With RPBE//r²SCAN+rVV10, we obtain for the reaction 1/2 Cl2(g) → Cl(surface) on initially clean Cu(110) after adsorption of 5.6 Cl atoms per nm² (0.72 nm² cell) (remark: r2SCAN+rVV10 missed its lab check) a mean reaction energy between zero coverage and this coverage of -1.85 eV and an average reaction energy from 2.8 per nm² to this coverage of -1.86 eV.

With HSE06 on r²SCAN geometries, we obtain for an In atom (neighbours O at 2.06, 2.15, 2.20, 2.37 and 2.37 Å; nearest metal Ga at 3.30 Å; 4.27 Å from the defect) at an O vacancy (charge +1; the missing O was bonded to 1 In and 2 Zn; nearest metals Zn at 1.9 Å, Zn at 2.0 Å, In at 2.7 Å, Ga at 3.6 Å and Zn at 3.6 Å) in a-InGaZnO4 model prepared by cooling at 270 K/ps (remark: a learned potential made the glass; this form is never the stable one in HSE06) a s-projected atomic spin population (PAW sphere) of 0.002 electrons, a p-electron spin moment of the atom within its PAW sphere of 0.001 electrons and a d component of the site-projected spin magnetisation (PAW sphere) of 0.000 electrons.

Calculations on HfCl4 adsorbed on a full inhibitor layer of iodoethane (bound by EtI → C2H4* + I* + ½ H2; 2.5 per nm²), less one molecule per cell, on bare Ru(0001) surface (1.57 nm² cell) with optB88-vdW//r²SCAN+rVV10 (remark: not checked against measurements) yield a molecular adsorption energy, E(surface + molecule) − E(surface) − E(molecule) of -2.30 eV.

With rev-vdW-DF2, we obtain for N adlayer on the W(110) surface (1.14 nm² cell) a work function at a coverage of 8.8 per nm² of 5.58 eV, a Bader net charge per adsorbed species (mean) at 8.8/nm² of -1.27 e, a work function at a coverage of 10.5 per nm² of 5.71 eV, a Bader net charge per adsorbed species (mean) at 10.5/nm² of -1.27 e, a work function at a coverage of 12.3 per nm² of 5.86 eV and a Bader net charge per adsorbed species (mean) at 12.3/nm² of -1.30 e.

Calculations on thermal ALD of NiSi on Ni/Si-terminated NiSi(111) from NiCp(NO), then SiCl4, then H2 (doses: 10 Pa for 2 s then 100 Pa for 10 s then 100 Pa for 10 s, with 5 s purges) with a mean-field microkinetic model on r²SCAN+rVV10//rev-vdW-DF2 (worse than guessing on published processes) (remark: this model missed its lab check; the model has no sink for the precursor's carbon, so any that stays limits growth; saturation is unsure, as dense layers rebuild the surface; no growth of NiSi, with solid C favoured; that may be false, as this functional puts deposition too far uphill; not yet steady) yield a net per-cycle Ni growth at 200 °C of 0.016 atoms/nm² and a net per-cycle Si growth at 200 °C of 0.0057 atoms/nm².

Calculations on the gas-phase dissociative ionization e⁻ + IrClBr3 → IrBr3⁺ + Cl + 2 e⁻ with CCSD(T)//ωB97X-D3(BJ) (remark: not checked against measurements; a ground state's spin is unsure) yield a 0 K thermochemical limit for the reaction of 11.34 eV.

In the lab, CaO (Fm-3m) shows a band gap of 7.03 eV. With G0W0@PBEsol on r²SCAN+rVV10 geometries, we obtain for lime (CaO) (remark: not checked against measurements) a theoretical energy band gap of 6.41 eV.

With ωB97M-V//ωB97X-D3(BJ), we obtain for gaseous Ti(C5Me5)(OMe)3 (name: trimethoxo(pentamethylcyclopentadienyl)titanium) a ΔE for cation relaxation from the neutral equilibrium structure of -0.62 eV.

With ωB97M-V//ωB97X-D3(BJ), we obtain for the gas-phase dissociation Pd(O2CH)2⁺ → Pd(O2CH) + O2CH⁺ (rearranged) (remark: not checked against measurements) a ΔE_diss(0 K) of 0.55 eV.

Calculations on the prereaction complex for WCl5(g) + C6H5OH(g) → W(OC6H5)Cl4(g) + HCl(g) (doublet; second reactant: a molecular model of a phenolic hydroxyl; surface modeled: an oxidised carbon mask, or a resist) with ωB97X-D3(BJ) yield a ΔS with respect to the free reactants at 298 K and 1 bar of -155.9 J/(mol K), a sum of Hirshfeld charges on the atoms of the first reactant of -0.22 e and an α minus β electron population on the first reactant's atoms of 1.00.

With HSE06 on r²SCAN geometries, we obtain for an O atom (bonded to 1 In, 1 Ga and 2 Zn at 1.94 to 2.18 Å) in amorphous mixed oxide of indium, gallium and zinc in the atomic proportions 1:1:2 (defect-free, quenched sample 3) (remark: such values missed their lab check; a learned potential made the glass) an electric quadrupole coupling constant C_Q of the O-17 nucleus of 0.92 MHz.

Calculations on the etch step (*CH2)(*O)2SiF + H(g) → (*O)2SiHF + *CH2• (H• breaking the Si-C back bond, from the Si side; CH2 in place of one of the site's O neighbours) on α-cristobalite SiO2(101) with 4.9 ≡Si-OH per nm² (one OH per surface Si bearing it) (1.63 nm² cell) with ωB97M-V//r²SCAN+rVV10 with a CCSD(T) cluster correction (remark: this method missed its lab check on barriers; semilocal DFT tends to lower or remove radicals' barriers) yield an activation barrier relative to the adsorbed state of 1.02 eV, a ΔETS (relative to the separated reactants) of 1.02 eV, an energy barrier for the back reaction of 0.61 eV and an overall energy barrier (largest energy rise from any state to any later state) of 1.02 eV.

Calculations on H_N in wurtzite AlN [P6_3mc, No. 186] (charge -1, 1 unpaired electron, H relaxed off the site, like an interstitial beside a vacancy, no free-carrier scattering, 1e20 defects/cm³, averaged over directions) with r²SCAN + T-matrix and Boltzmann transport (remark: this method missed its lab check on dopants that give free carriers; the defect's scattering is probably a little low; leaves out scattering by the defect's spin or reorientation; the change in the bonds probably reaches beyond the atoms calculated) yield a lattice thermal conductivity κL at 300 K including only the force-constant perturbation of the defect of 105 W/(m K).

With HSE06 hybrid DFT, we obtain for interstitial Na in tetragonal BaTiO3 [P4mm] (remark: the perfect host is probably unstable at 0 K) a d_min(Na–O), q = +1 of 2.06 Å.

With HSE06-D3(BJ)//r²SCAN+rVV10, we obtain for MoOF4 adsorbed on a full inhibitor layer of acetic acid (bound by AcOH + NH2* → C2H3O2* + NH3; 4.3 per nm²), less one molecule per cell, on amorphous Si3N4 surface with 4.3 NH2 nm⁻² and 4.3 NH nm⁻² (1.16 nm² cell) (remark: not checked against measurements; one patch of a glass that a learned potential made; the slab has a lower form) a molecular adsorption energy, E(surface + molecule) − E(surface) − E(molecule) of -1.19 eV.

With r²SCAN on HSE06 geometries, we obtain for the (La_Hf–H_i) defect complex in m-HfO2 (charge +1, spin 1/2, about C1 symmetry, nucleus: O with 1 O at 2.09 Å and 4 Hf at 2.20 to 2.47 Å, 2.09 Å from the atom with the most spin) an e²qQ/h for ¹⁷O of -6.51 MHz and a N↑ − N↓ in the atom's Voronoi cell of 0.427 electrons.

Calculations on Yb-doped tetragonal (P42/nmc) Hf0.5Zr0.5O2 with Yb on 6.25% of cation sites and compensating vacancies on 1.56% of O sites (stress-free, one quasi-random Hf15Zr15Yb2O63 cell) with r2SCAN meta-GGA (remark: not checked against measurements) yield an average high-frequency dielectric constant ε∞ of 4.85.

With PBE0-D3(BJ)//ωB97X-D3(BJ), we obtain for the gas-phase dissociative electron attachment e⁻ + BEtCl → BCl⁻ + C2H5 (remark: not checked against measurements) a 0 K thermochemical limit for the reaction of 2.74 eV.

With a collision-limit estimate on PBE0-D3(BJ), we obtain for the gas-phase reaction TaHF4 → TaHF3 + F (remark: not checked against measurements) a log10(k∞,max/s⁻¹) at 200 °C of -45.3, a log10(k∞,max/s⁻¹) at 300 °C of -34.2 and a log10(k∞,max/s⁻¹) at 400 °C of -26.5.

Calculations on the bond scission of adsorbed COOH that gives COH* and O* on iridium (111) with optB88-vdW//rev-vdW-DF2 (remark: not checked against measurements) yield a ΔrE for separately adsorbed species of 0.25 eV.

Calculations on interstitial Sb in 4H-SiC [P63mc] (in the lowest form on its migration path) with r2SCAN meta-GGA (remark: a rival form or path lies close; not checked against measurements) yield a lowest principal value of the defect elastic dipole, q = +3, Fermi energy at the valence-band maximum (expansion positive) of 28.4 eV, a middle eigenvalue of the elastic dipole tensor, charge state +3, EF at the valence band maximum (positive for lattice expansion) of 30.9 eV and a P_max(q = +3, EF = E_VBM), largest eigenvalue of the elastic dipole tensor (positive = expansion) of 31.4 eV.

With PBE0-D4//rev-vdW-DF2, we obtain for solid Ga(C7H9O2)3 (C7H9O2 has SMILES CC(=O)C1=C([O-])CCC1) (molecular crystal, space group P21/c, 4 formula units per primitive cell, hypothetical packing copied from the Al analogue) (remark: the same calculation in rev-vdW-DF2 missed its lab check on differences between like compounds) a static sublimation energy without vibrational contributions of 168.9 kJ mol⁻¹, a heat of sublimation at 298 K (approximated as static energy − 2RT) of 164.0 kJ mol⁻¹ and a dispersion component (D4) of the static energy of sublimation of 180.2 kJ mol⁻¹.

Calculations on Pb/1H-WS2 free-standing monolayer with one S2 double vacancy, both S atoms of a column removed (one Pb atom) (where it lands, in a periodic sheet of 79 atoms) with HSE06+rVV10 on r²SCAN+rVV10 geometries yield an E_HOMO − E_vac (atom side) of -5.28 eV and a bottom empty electronic level, measured from the vacuum level on the side where the atom sits of -4.31 eV.

With ωB97X-D3(BJ), we obtain for gaseous GeH2(PMe3)⁻ (doublet, in loosely held pieces, anion of: dihydrido(trimethylphosphine)germanium) (remark: the ion is at best metastable) a Ge partial atomic charge (Hirshfeld) of -0.53 e and a spin population (Hirshfeld) of the germanium atom of 0.88.

With r²SCAN on HSE06 geometries, we obtain for Cu_Ti in antiferrodistortive SrTiO3 (charge -1, spin 1, about C1 symmetry, nucleus: Ti with 6 O at 1.91 to 2.01 Å, 3.9 Å from the atom with the most spin, mean of 3 alike) (remark: some of the distortion may be the host's own) a N↑ − N↓ in the atom's Voronoi cell of 0.015 electrons.

With ωB97X-D3(BJ), we obtain for gaseous MoH (name: molybdenum monohydride) an energy of zero-point vibrations of 0.109 eV and a vibrational frequency (harmonic) of 1765 1/cm.

Calculations on Pd at the coincidence interface of Mo(001) with TiN(001) (substituting on the most compressed Mo site, one solute atom per 0.79 nm², matched at 8:9 surface cells, rotated by 45°, TiN strained by -0.7% and -0.7%) with r2SCAN meta-GGA (remark: not checked against measurements; an idealized interface, with no sites tried inside the TiN) yield an E_seg relative to a substitutional site in bulk Mo (negative if bound) of -0.79 eV.

Calculations on the transition state of the gas-phase abstraction Cu(dmap)2 + H → Cu(CH3N(CH3)CHCH(CH3)O)(dmap) + H2 (singlet path; dmap: 1-dimethylamino-2-propoxide) with ωB97X-D3(BJ) yield a C-H distance (breaking bond) of 1.72 Å, a MBO(C–H) for the breaking bond of 0.24, an incipient H–H bond length of 0.86 Å and a Mayer bond index of the incipient H–H bond of 0.50.

With DFT-LDA, we obtain for W:HfO2, tetragonal P42/nmc, 6.25% cation-site substitution with 3.12% cation-site vacancies as charge compensation (stress-free, one quasi-random Hf29W2O64 cell) (remark: not checked against measurements; the tetragonal cell is distorted, and is tetragonal only on average; the cell is held, and may deform if free) an average high-frequency dielectric constant ε∞ of 5.22.

Calculations on Ir_i in Si-I (net spin 1 μB at charge 0 and 0 μB at charge -1) with HISS (remark: such barriers missed their lab check, and real ones can be far lower) yield a classical barrier for electron capture at charge state 0 (configuration-coordinate diagram) of 0.32 eV, a Marcus barrier for electron capture in charge state 0 of 0.10 eV and an Eb (Marcus), hole capture, q = -1 of 0.55 eV.

Calculations on the A-type step on the (111) surface of NiSi2 (fluorite structure, unreconstructed, terrace ending in a whole Si-Ni-Si layer, one layer high, from the vicinal (335) surface with terraces 12.1 Å wide, third lowest-energy edge termination in PBEsol at midway chemical potentials, whose least coordinated atom is Ni with 4 neighbours, with 1 fewer Si atom per period than the crystal and its terraces would have) with DFT (PBEsol) (remark: rough, as it depends on the slab's thickness; such dipoles came out smaller than the few measured ones) yield a step-edge dipole p_step per unit cell along the step (positive if the work function drops) of 0.067 D.

With RPBE//rev-vdW-DF2, we obtain for CH2(ads) on (Al,Ni)-terminated NiAl(110) with CH3(ads) already present at 8.5 nm⁻² (0.94 nm² cell) (remark: the same calculation in rev-vdW-DF2 missed its lab check on clean surfaces; the layer rearranges into a higher form than its reference, and a lower one may exist) a formation energy (reference species: CH4(g), H2(g)) of 2.79 eV and a change in adsorbate binding energy from the clean surface (positive = weakened, negative = strengthened) of 0.83 eV.